DFT results

formula; case; functional; remark; O K-edge absorption threshold (taken at a cross-section of 0.25 Mb) [eV]; absorption-weighted mean photon energy ⟨E⟩ at the O K edge from 528 to 548 eV [eV]; energy of the 1st of 3 peaks in the oxygen K-edge X-ray absorption spectrum [eV]; E_peak (O K-edge XAS, 2nd of 3 peaks) [eV]; photon energy at the 3rd of 3 O K-edge absorption maxima [eV]
amorphous In-Ga-O with In:Ga = 2:1; "O atom (neighbours Ga at 1.81 Å (which has 4 O), In at 2.13 Å (5 O), In at 2.15 Å (7 O); 2.25 Å from the defect) at an O vacancy (charge +2; the missing O was bonded to 2 In and 2 Ga; nearest metals Ga at 2.2 Å, In at 2.6 Å, In at 2.7 Å, Ga at 2.7 Å and Ga at 3.4 Å), 1 eV smearing, energy calibration from the experimental ZnO peak position"; LAK with a full core hole on r²SCAN geometries; "such values missed their lab check; a learned potential made the glass"; 531.81; 538.40; 533.5; 537.0; 541.5
amorphous phase of In-Ga-Zn-O with 3:1:2 cation stoichiometry; O atom (neighbours Zn at 1.98 Å (which has 4 O), Zn at 1.99 Å (5 O), In at 2.12 Å (6 O), In at 2.26 Å (5 O)), sample 6, generated by quenching, no defect introduced, smeared by 1 eV, energy axis anchored to the peak position measured for ZnO; r²SCAN with a full core hole; "such values missed their lab check; a learned potential made the glass"; 531.88; 538.35; 535.3; 537.6; 543.4